m-hafnia, tantalum–carbon complex (Ta_Hf–C_O), charge +3, on the O site with 3 Hf at 2.04 to 2.14 Å, atom: O with 1 C at 1.52 Å, 1 Ta at 2.11 Å and 2 Hf at 2.33 to 2.51 Å, 1.5 Å from the defect
functional: DFT-r2SCAN
ground-state q_Bader(O): -1.16 e
O Bader charge variation ΔQ with respect to the perfect lattice: 0.13 e

hexagonal La2O3(0001) hydroxylated to 10.0 OH groups/nm², surface O atom (bonded to 3 La, and to Al of the adsorbate; 0.8 Å below the adsorbate-free surface's top heavy atom) beside the adsorbed product of the step O-AlEt2* + H2O → O-AlEt(OH)* + C2H6 (earlier: AlEt3 monomer binds at O-H and loses Et as C2H6), surface coverage 0.83 nm⁻²
functional: r2SCAN on r2SCAN+rVV10 geometries
remark: one of several forms of this termination; the surface is metastable, as it has a lower form; the product may have lower forms
ground-state partial charge on O from Bader analysis: -1.52 e